Simulation summary

Calculations on 2H-copper indium oxide (-3.6% biaxial strain in the (0001) plane, other dimensions held) with PBE0 yield a theoretical energy band gap of 2.72 eV.
With HSE06@PBE, we obtain for Hg$_{4}$GeS$_{6}$ (Cc) (+1.5% biaxial strain in the (001) plane) a theoretical energy band gap of 1.10 eV.
Calculations on HfZr2TaSi4 (Pmm2) with MS2 yield a theoretical energy band gap of 0.00 eV.
Calculations on strontium zirconium selenide (P6$_{3}$/mmc) (at 2 GPa) with RPBE yield a theoretical energy band gap of 0.00 eV.